Simulation summary

crystal & space group & theory & electron occupation of the 2p subshell per oxygen atom & normalized first moment of the occupied O 2p projected density of states about the VBM [eV] & electron occupation of the 2p subshell per fluorine atom & normalized first moment of the occupied F 2p projected density of states about the VBM [eV] \\
\hline
AsFO$_{3}$Rb$_{2}$ & Pnma & r2SCAN meta-GGA & 5.0 & -1.40 & 5.6 & -4.20 \\